Q: What does r²SCAN+rVV10 give for Ba2ThMg2Bi4 in C2/m?
A: The me* is 0.28 m₀.

Q: What does r²SCAN+rVV10 give for Rb2TlMg2Br7 in I4/mmm?
A: The me* is 0.47 m₀.

Task: estimate the r²SCAN+U result for K3MgV2F9 in P-3m1.
Answer: me* 0.54 m₀

Q: What does DFT-r2SCAN give for MgAl4S7 in Pmn2_1?
A: The me* is 0.40 m₀.

Q: What does r²SCAN+rVV10 give for C16H19BrN2O in P-1?
A: The me* is 8.60 m₀.

Task: estimate the r²SCAN+rVV10 result for C14H10Cl2Cu2N4 in P2_1/c.
Answer: me* 2.00 m₀

Task: estimate the r²SCAN+U result for CaCdCoF6 in P-31c.
Answer: me* 0.56 m₀

Task: estimate the r²SCAN+rVV10 result for K2Zr7Cl18 in P-1.
Answer: me* 4.80 m₀

Task: estimate the r²SCAN+rVV10 result for TlTaH2Cl8 in P-1.
Answer: me* 2.20 m₀

Task: estimate the r²SCAN+rVV10 result for PbSnH2Cl8 in C2/m.
Answer: me* 4.00 m₀

Task: estimate the r²SCAN+U+rVV10 result for Fe2GeI8 in C2/m.
Answer: me* 8.40 m₀

Q: What does DFT-r2SCAN give for Ba3WO6 in P2_1/c?
A: The me* is 0.83 m₀.

Task: estimate the DFT-r2SCAN result for BaHf(AsO4)2 in C2/m.
Answer: me* 0.72 m₀

Task: estimate the r²SCAN+rVV10 result for C19H13ClO2 in P2_1.
Answer: me* 16.00 m₀

Task: estimate the r²SCAN+rVV10 result for stannite Ag2CdSnSe4.
Answer: me* 0.05 m₀

Q: What does r²SCAN+rVV10 give for Li2Tl2NpSe4 in C2/m?
A: The me* is 7.90 m₀.